## silicon carbide (F-43m, #216), B_Si at the Si core of the 30° Shockley partial dislocation, Burgers vector 1/6⟨112⟩, line along ⟨110⟩, glide plane (111), core structure: glide set, with its core atoms paired along the line, one defect per 12.3 Å of line
HSE06 on r2SCAN geometries results
remark: the same calculation in r2SCAN missed its lab check in Si
binding energy to the dislocation (positive if they attract, Fermi level 0.77 eV above the valence band): 2.97 eV
binding energy to the dislocation (positive if they attract, Fermi level 2.23 eV above the valence band): 0.74 eV

## GaAs (F-43m), Au on Ga's site at the As core of the 90° Shockley partial, Burgers vector 1/6⟨112⟩, line along ⟨110⟩, glide plane (111), core structure: glide set, with the double-period reconstruction, one defect per 16.0 Å of line
DFT (r2SCAN) results
remark: this method missed its lab check in Si; includes the potential of a charged line, which depends on the cell
binding energy to the dislocation (positive if they attract, Fermi level at mid-gap, charge -2 at the core and -1 in the bulk): 1.19 eV
binding energy to the dislocation (positive if they attract, charge -1): 1.20 eV
binding energy to the dislocation (positive if they attract, charge -2): 1.28 eV

## germanium (Fd-3m, #227), Lomer edge dislocation with an Cl interstitial, Burgers vector 1/2⟨110⟩, line along ⟨110⟩, glide plane (001), core structure: 5/7 ring, one defect per 16.1 Å of line
HSE06 on r2SCAN geometries results
remark: the same calculation in r2SCAN missed its lab check in Si; an electronic state is unsure; the crystal between the cell's cores is strongly sheared
binding energy to the dislocation (positive if they attract, Fermi level 0.05 eV above the valence band): 2.31 eV
binding energy to the dislocation (positive if they attract, Fermi level 0.14 eV above the valence band): 2.31 eV

## Si (Fd-3m), Pb on Si's site at the perfect screw dislocation, Burgers vector 1/2⟨110⟩, line along ⟨110⟩, core structure: glide set, reconstructed with a double period, one defect per 15.4 Å of line
HSE06 on r2SCAN geometries results
remark: the same calculation in r2SCAN missed its lab check
binding energy to the dislocation (positive if they attract, charge 0): 0.40 eV